DFT results

We ran HSE06 hybrid DFT on orthorhombic Al3 C2 Ga1 O2 in Fmm2, #42 and found that its theoretical electronic band gap is 1.95 eV.